MoI3 (Pmmn), Te substituting for I (site 2 of 4), 1 in 24 | N12 | net magnetic moment of the simulation cell (spin only) 0.999 μB
intermetallic CaMg₂Cu₄, (100)-cut slab, thickness: approx. 8 Å, indexing: ordered cell, substitution: Ni for outermost Cu | DFT (PBEsol) (remark: doubtful) | density of states within about 0.2 eV of the Fermi energy 0.716 states/eV per atom
LaSc2Ga4 (Immm), (100) surface, 10.2 Å film | HSE06 hybrid DFT | density of states within about 0.2 eV of the Fermi energy 0.539 states/eV per atom
hexagonal HfZrGe (hafnium zirconium germanide) (P6̄2m, No. 189) | r2SCAN meta-GGA | formation energy from the elements -0.68 eV/atom